First-principles data

HSE06 run on fluorine-on-oxygen substitutional defect in InGaZnO₄ (amorphous, low density, 4.75 g/cm³), where the host O had one 1.82 Å bond to Ga and two bonds to In of 2.06 and 2.11 Å (remark: a learned potential made the glass; not checked against measurements; one site in one model) finished: Fermi level, counted upwards from the conduction band minimum, at which the ion takes two electrons and parts into a neutral O vacancy and a distant ion (charge +1) = 0.22 eV